Computed values

We ran GGA-PBEsol on TiOsP (space group P-62m) and found that its density is 10.92 g/cm³ and its states at Fermi level is 0.83 per eV per atom. We ran r²SCAN on EuBiS2F (space group P4/nmm) and found that its volume is 22.1 Å³/atom. We ran GGA-PBE on CrCoNiGa (space group F-43m) and found that its largest atomic moment is 2.26 μB, its magnetisation is 0.96 T, its size of the spin polarisation at Fermi level is 66 % and its lead of parallel spins over the best other order is 34 meV per magnetic atom. We ran r²SCAN on PmMgAg2 (space group Fm-3m) (remark: 4f moments left out) and found that its net moment is 0.00 μB/atom.